## Ni₆InGaN (#216)
DFT (PBEsol) results
atomic volume: 11.2 Å³ per atom

## CaWF₆ (#225)
PET-MAD-S 1.6 (machine-learned potential) results
remark: without LO-TO splitting
ω_max(Γ): 660 1/cm